Simulation summary

| Compound | Space group | Case | Functional | Remark | Result |
|---|---|---|---|---|---|
| V₆PdSb | Pm-3, cubic | - | PBEsol | - | lowest zone-center optical phonon frequency (negative if imaginary) 112.3 cm-1 |
| SrBaO4 | C2/m | - | MACE-MPA-0 (machine-learned potential) | - | lowest zone-center optical phonon frequency (negative if imaginary) 86.57 cm-1 |
| BaMnGe | P4/nmm, tetragonal | -3% biaxial strain in the (100) plane, other dimensions held | PBEsol | doubtful: this method may have relaxed the cell to another structure than the given one | lowest zone-center optical phonon frequency (negative if imaginary) 62.10 cm-1 |
| trinickel silicide | Fm-3m, cubic | - | PBEsol | - | lowest zone-center optical phonon frequency (negative if imaginary) 195.6 cm-1 |
| Sc3AlN4 | I4/mmm | at 10 GPa | PBEsol | - | lowest zone-center optical phonon frequency (negative if imaginary) 172.7 cm-1 |
| BeHg₃S₂Se₂ | Fmm2, orthorhombic | -2% biaxial strain in the (001) plane | HSE06 | - | lowest zone-center optical phonon frequency (negative if imaginary) 26.59 cm-1 |
| Rb₂PdS₂ | Immm, orthorhombic | +1% uniaxial strain along [100] | PBEsol | - | lowest zone-center optical phonon frequency (negative if imaginary) 58.12 cm-1; mean clamped-ion dielectric constant 5.778; n_avg (long-wavelength limit, mean over directions) 2.404 |
| V₅Al | P4/mmm, tetragonal | - | PET-OMat-S (machine-learned potential) | - | lowest zone-center optical phonon frequency (negative if imaginary) 95.09 cm-1 |